crystal & case & method & remark & mixing energy relative to isostructural Bi$_{2}$SeTe$_{2}$ and Bi$_{2}$STe$_{2}$ sheets [meV atom⁻¹] \\
\hline
Bi6 S1 Se2 Te6 & 2D sheet & GGA-PBE & doubtful: it includes the strain energy of another functional's geometry & 2.288 \\